Computed values

PET-OMAD-S (machine-learned potential) gives GaAlNSb (space group P3m1, No. 156) a lowest optical phonon at the zone centre (negative if imaginary) of 38.75 cm⁻¹.
PET-OMAD-S (machine-learned potential) predicts that TaW3 (space group R-3m, No. 166) has a lowest optical phonon at the zone centre (negative if imaginary) of -50.43 cm⁻¹.
DFT-PBEsol gives fluorite-type NiSi2 (ε_[001] = -1.5%, uniaxial) a lowest optical phonon at the zone centre (negative if imaginary) of 309.0 cm⁻¹.
PBEsol+D3(BJ) predicts that Na2S (space group Fm-3m, No. 225) has a lowest optical phonon at the zone centre (negative if imaginary) of 214.5 cm⁻¹.
DFT (r2SCAN) predicts that GeZn2O3 (space group P63mc) has a lowest optical phonon at the zone centre (negative if imaginary) of -26.42 cm⁻¹.
PET-OMAD-S (machine-learned potential) gives Be2ZnCd3SSe5 (space group P3m1, No. 156) a lowest optical phonon at the zone centre (negative if imaginary) of 24.47 cm⁻¹.
PET-OMat-S (machine-learned potential) predicts that Ni6Ge2Si (space group P-6, No. 174) has a lowest optical phonon at the zone centre (negative if imaginary) of 89.03 cm⁻¹.
PET-OMAD-S (machine-learned potential) gives AgCuAl2 (space group P2/m, No. 10) ((001)-plane biaxial strain: +1.2%) a lowest optical phonon at the zone centre (negative if imaginary) of 72.07 cm⁻¹.
PET-OMat-S (machine-learned potential) gives LaNi2BiSi (space group I4mm) a lowest optical phonon at the zone centre (negative if imaginary) of -35.42 cm⁻¹.
MACE-MPA-0 (machine-learned potential) predicts that Li3Ge (space group Fm-3m) has a lowest optical phonon at the zone centre (negative if imaginary) of 221.8 cm⁻¹.
DFT (r2SCAN) gives a two-dimensional crystal of GaS (lattice fixed to that of GaSe) a lowest optical phonon at the zone centre (negative if imaginary) of 71.90 cm⁻¹.
PET-OMAD-S (machine-learned potential) gives tetragonal PtS ((100)-plane biaxial strain: +1%) a lowest optical phonon at the zone centre (negative if imaginary) of 101.6 cm⁻¹.